| crystal | symmetry | theory | result |
|---|---|---|---|
| YAg2ScSe4 | P2/m, no. 10 | r²SCAN | electron effective mass for density of states calculations 2.0 m_e; effective density of states at the conduction band edge at room temperature 7e+19 cm⁻³; energy separation between the two lowest conduction bands 0.01 eV; effective mass (holes) 0.40 m_e; density-of-states mass md* for holes 0.54 m_e; NV (300 K) 1e+19 cm⁻³ |
| Cu5GaSe6 | Fmm2, no. 42 | r²SCAN | Cu–Se nearest-neighbor distance 2.34 angstrom; Ga–Se nearest-neighbor distance 2.42 angstrom |
| Zr2O(AsO4)2 | Cmce | r²SCAN | elastic constant C44 44.3 GPa; elastic constant C55 46.9 GPa; elastic constant C66 37.2 GPa |
| Zn2MnTeO6 | C2/c, no. 15 | r2SCAN+U | zz component of the Zn electric-field-gradient tensor in its principal axis system 2.77 ×10²¹ V/m²; asymmetry parameter of the electric field gradient at Zn 0.87; magnitude of the Zn quadrupole coupling constant 8.18 MHz; position of the highest-frequency peak in the zinc NQR spectrum 2.21 MHz; zz component of the Mn electric-field-gradient tensor in its principal axis system 4.28 ×10²¹ V/m²; asymmetry parameter of the electric field gradient at Mn 0.53 |
| Cs3TlHg2Br8 | P-3m1, no. 164 | r2SCAN+rVV10 | electron effective mass for density of states calculations 0.79 m_e; effective density of states at the conduction band edge at room temperature 1.8e+19 cm⁻³; energy separation between the two lowest conduction bands 1.03 eV; effective mass (holes) 1.4 m_e; density-of-states mass md* for holes 2.1 m_e; NV (300 K) 7.7e+19 cm⁻³ |
| KRhUS3 | Cmcm, no. 63 | r²SCAN | net magnetization 0.085 T; spin polarization at the Fermi level 56 % |
| PrIr2B2 | Fddd, no. 70 | r²SCAN | DOS(EF) (with SOC) 0.40 per eV per atom |
| La3Pd4Zn2 | C2/m, no. 12 | r²SCAN | unscreened plasma energy of the conduction electrons 3.07 eV; smallest principal Drude plasma energy ħω_p 2.62 eV; lowest-energy plasmon 10.58 eV; plasmonic quality factor −ε1/ε2 at 633 nm 0.40; solar absorptance αs (opaque) 41 %; visible transmittance T_vis at a film thickness of 10 nm 39 % |
| KNaMnH9 | Pnma, no. 62 | r2SCAN shifted to the HSE06 gap | photon energy at which the direct absorption coefficient reaches 1 μm⁻¹ 5.77 eV; computed offset of the absorption onset above the band gap 0.24 eV; photon energy at which the direct absorption coefficient reaches 10 μm⁻¹ 5.94 eV; direct contribution to the absorption coefficient at 589 nm 0.00 per μm; ideal PCE at 0.5 μm absorber thickness (direct transitions only) 0.0 % |
| Ti2PdN | Cmcm, no. 63 | r²SCAN | ⟨V_Bader⟩(Ti) 9.6 Å^3; ⟨V_Bader⟩(Pd) 20.2 Å^3; ⟨V_Bader⟩(N) 11.2 Å^3 |
| CeIr5 | P6/mmm, no. 191 | r²SCAN | average net Bader charge per Ce atom 1.73 e; average net Bader charge per Ir atom -0.35 e |
| CsBeSbTe3 | P2_1/m, no. 11 | r2SCAN+rVV10 | cell volume per atom 36.1 Å3/atom |
| RbLaSe2 | P6_3/mmc, no. 194 | r2SCAN+rVV10 | splitting of the top two valence bands 0.00 eV |
| Ba2Mg3InGe4 | P-4m2, no. 115 | r²SCAN | interband contribution to ε2 at 3 eV 18; interband contribution to ε2 at 5 eV 6.0 |
| Y2Ni3RuGe4 | P-4m2, no. 115 | r²SCAN | interband contribution to ε2 at 0.5 eV 52; interband contribution to ε2 at 0.75 eV 51; interband contribution to ε2 at 1 eV 34; interband contribution to ε2 at 1.25 eV 28; interband contribution to ε2 at 1.5 eV 24; interband contribution to ε2 at 2 eV 14 |
| CaFeTi(PO4)3 | R3c | r2SCAN+U | energy offset ΔE to the next same-spin valence band 0.02 eV |
| Cs2Hg3I8·H2O | Cm | r2SCAN+rVV10 | magnitude of the O quadrupole coupling constant 9.38 MHz; position of the highest-frequency peak in the oxygen NQR spectrum 2.56 MHz |
| Sr2LaMoO6 | P2_1/c, no. 14 | r2SCAN+U shifted to the HSE06 gap | RI at 589 nm (27° from the c axis) 2.18; 589 nm refractive index along an indicatrix axis inclined at 20° to b 2.22; real part of the refractive index at 589 nm with the electric field 53° off the a axis 2.26 |
| VMo2Te6 | C2/m, no. 12 | HSE06 | computed energy gap 0.00 eV |
| NdNiP | P63/mmc | r²SCAN | CIE L* 66; color coordinate a* 2; CIE 1976 b* coordinate 7; CIELAB chroma C* 7 |
| La5GdN6 | P1, no. 1 | r²SCAN | effective hole mass mh parallel to [011] 0.32 m_e; hole mass along an axis tilted 8° from [01−1] 2.0 m_e; effective hole mass along a direction tilted 8° from the normal to the b–c plane 2.2 m_e |
| BaGe7P12 | R-3, no. 148 | r²SCAN | elastic constant C11 115 GPa; elastic constant C12 24.0 GPa; elastic constant C13 21.7 GPa; elastic constant C33 90.6 GPa; elastic constant C44 31.8 GPa; elastic constant C14 -1.4 GPa |
| Nb5VIr2 | P-4m2, no. 115 | r²SCAN | Nb 4d PDOS per atom integrated over occupied states 4.2; mean energy of the filled niobium 4d states measured from the Fermi level -2.51 eV; V 3d PDOS per atom integrated over occupied states 3.8; mean energy of the filled vanadium 3d states measured from the Fermi level -1.73 eV; Ir 5d PDOS per atom integrated over occupied states 7.8; mean energy of the filled iridium 5d states measured from the Fermi level -3.65 eV |
| TaNiAl | Imma, no. 74 | r²SCAN | Ta 5d PDOS per atom integrated over occupied states 4.1; mean energy of the filled tantalum 5d states measured from the Fermi level -2.05 eV; Ni 3d PDOS per atom integrated over occupied states 8.8; mean energy of the filled nickel 3d states measured from the Fermi level -2.36 eV; Al 3p PDOS per atom integrated over occupied states 2.5; mean energy of the filled aluminum 3p states measured from the Fermi level -3.71 eV |